First-principles data

Crystal  System  Theory  Remark  Result
Pca2_1 ZrO2 (010) slab in vacuum (6 cation layers)  polar axis along c, 2 HF adsorbed on each surface per 27 Å² cell  r²SCAN+rVV10  not checked against measurements; sensitive to the arrangement of H  magnitude of the difference between its faces' vacuum levels 0.15 eV; change in ionisation energy from the bare film (from the bulk band edge, mean of both faces) -0.44 eV
amorphous SiO2 slab with a coverage of 4.1 OH nm⁻², holding the O-Ru(PhEt)(Et-chd·H)* complex from addition of Ru(PhEt)(Et-chd) to O-H*  reaction Ru(PhEt)(Et-chd·H)* + H2 → RuH(PhEt)(Et-chd·H)* + H* (with that H on an atom that held the fragment), in-plane cell area 1.45 nm², pressure of the gas 10 Pa  transition-state theory on rev-vdW-DF2//r²SCAN+rVV10  not checked against measurements; a by-product's leaving isn't counted; a lower path may exist; a product has no bond to the surface, and might desorb; one patch of a glass that a learned potential made; other bonds change too; the precursor's own reaction is doubtful; the product can fall back, so it assumes a further step that takes 1 s; the saddle may be that of another motion; the slab has a lower form; with estimated vibrations  log10 of the net rate per site in s⁻¹, ignoring competing reactions (150 °C) -6.5; log10 of the net rate per site in s⁻¹, ignoring competing reactions (250 °C) -7.1; log10 of the net rate per site in s⁻¹, ignoring competing reactions (350 °C) -7.6; log10 of the net rate per site in s⁻¹, ignoring competing reactions (450 °C) -7.9
reaction of the HF2⁻ anion with Si(OSiH3)2F–OSiH3 (model compound for SiO2) that cleaves the Si–O linkage in water  explicit solvation by 3 further H2O, 1 mol dm⁻³ etchant, by an associative mechanism  ωB97M-V/C-PCM//B3LYP-D4  this method missed its lab check  Gibbs energy of the product complex relative to the separated reactants (25 °C) 10.7 kJ/mol
CHCCHC adsorbed on Ru(10-15)  -  rev-vdW-DF2  -  net Bader charge on the adsorbate -1.09 e; work function change on adsorption (one adsorbate per 1.35 nm²) -0.16 eV; highest harmonic wavenumber of the adsorbate 2990 cm-1